{"formula": "CdInSbTe", "sg": "R3m, rhombohedral", "xc": "an optimally tuned hybrid (PBE-based)", "tuned fraction of short-range exact exchange [%]": 25.3, "spread Ω of the Wannier function used in the optimal tuning [Å²]": 4.64}
{"formula": "zinc telluride ZnTe", "xc": "an optimally tuned hybrid (PBE-based)", "tuned fraction of short-range exact exchange [%]": 31.2, "spread Ω of the Wannier function used in the optimal tuning [Å²]": 3.53}
{"formula": "BiNbO4", "sg": "Pnna", "xc": "an optimally tuned hybrid (PBE-based)", "tuned fraction of short-range exact exchange [%]": 21.3, "spread Ω of the Wannier function used in the optimal tuning [Å²]": 1.19}
{"formula": "Al72N24O71S", "sg": "Cm, monoclinic", "xc": "an optimally tuned hybrid (PBE-based)", "tuned fraction of short-range exact exchange [%]": 32.5, "spread Ω of the Wannier function used in the optimal tuning [Å²]": 1.22}
{"formula": "cobalt niobium oxide CoNbO4", "sg": "C2/m, monoclinic", "xc": "an optimally tuned hybrid (PBE-based)", "tuned fraction of short-range exact exchange [%]": 6.1, "spread Ω of the Wannier function used in the optimal tuning [Å²]": 2.55}
{"formula": "wurtzite-kesterite Ag2S4SiZn", "xc": "an optimally tuned hybrid (PBE-based)", "tuned fraction of short-range exact exchange [%]": 30.4, "spread Ω of the Wannier function used in the optimal tuning [Å²]": 2.06}
{"formula": "InO32P8Sb7", "sg": "Cm, monoclinic", "xc": "an optimally tuned hybrid (PBE-based)", "tuned fraction of short-range exact exchange [%]": 30.8, "spread Ω of the Wannier function used in the optimal tuning [Å²]": 0.96}
{"formula": "CsSbSe2", "sg": "P21/c, monoclinic", "xc": "an optimally tuned hybrid (PBE-based)", "tuned fraction of short-range exact exchange [%]": 28.9, "spread Ω of the Wannier function used in the optimal tuning [Å²]": 2.82}
{"formula": "Ruddlesden-Popper Ba2ZrO4", "sg": "I4/mmm", "xc": "an optimally tuned hybrid (PBE-based)", "tuned fraction of short-range exact exchange [%]": 23.4, "spread Ω of the Wannier function used in the optimal tuning [Å²]": 1.64}
{"formula": "Ba2InTaO6", "sg": "Fm-3m", "xc": "an optimally tuned hybrid (PBE-based)", "tuned fraction of short-range exact exchange [%]": 23.7, "spread Ω of the Wannier function used in the optimal tuning [Å²]": 1.45}